DFT results

1. HfNiSiGe in Pm: PET-OMat-S (machine-learned potential) atomic volume 15.2 Å³ per atom